Simulation summary

[r2SCAN on PBEsol geometries] cubic cobalt disilicide (space group Fm-3m), F randomly substituted for Co, defect-to-lattice-site ratio 2.9:100, corresponding to 9% of the cobalt positions (remark: many defects may have changed form on relaxing; not fully relaxed): Fermi-level DOS per atom = 0.26 states/(eV atom)
[ωB97X-D3(BJ)] gas-phase protonolysis TS for RuOF4 + H2O2 → RuO(OOH)F3 + HF, via the spin-singlet route: forming H–F bond length = 1.21 Å, Mayer bond index for the forming H-F bond = 0.41